At the PBEsol level, InC (Fm-3m) shows a density of states within about 0.4 eV of the Fermi energy of 0.501 states/eV per atom. According to PBEsol, half-Heusler IrMnSb (F-43m) has a density of states within about 0.4 eV of the Fermi energy of 0.466 states/eV per atom, a spin polarization around the Fermi energy of 45.55 % and a maximum local spin moment of 3.224 μB. At the PBEsol level, a CoSe(11-20) slab (P6_3/mmc) (3.5 Å thick film) shows a density of states within about 0.4 eV of the Fermi energy of 0.752 states/eV per atom. According to PBEsol, Ta2NbN3 (P-6) has a density of states within about 0.4 eV of the Fermi energy of 0.117 states/eV per atom. According to LDA, Y substituting for Zr in ordered Hf0.5Zr0.5C (R-3m) (in-plane biaxial strain of +1%, (0001) orientation (pseudocubic {111}), 1-in-8 substitution) has a density of states within about 0.4 eV of the Fermi energy of 0.174 states/eV per atom. According to r2SCAN, Ga substituting for Si in WSiC2 (R3m) (25% Ga-doped) has a density of states within about 0.4 eV of the Fermi energy of 0.297 states/eV per atom. At the rev-vdW-DF2 level, Sb substituting for Ta in MoTaSe2S2 (P-6m2) (25% Sb-doped) (remark: doubtful: the average over energy may be far from the value at the Fermi level itself, and can even change the other way) shows a density of states within about 0.4 eV of the Fermi energy of 0.310 states/eV per atom. At the WC level, Hf substituting for Ti (15-fold site) in Ti7Nb3Si6 (P-62m) (1/14 substitution) shows a density of states within about 0.4 eV of the Fermi energy of 0.802 states/eV per atom.